Calculated properties

[G0W0@ωB97X-D3(BJ)//ωB97X-D3(BJ)] gaseous SbMe2(iPr), name: isopropyldimethylantimony (remark: not checked against measurements): binding energy of occupied level 14 (counted from the highest, with levels of like energy grouped) = 22.5 eV, binding energy of occupied level 15 (counted from the highest, with levels of like energy grouped) = 24.7 eV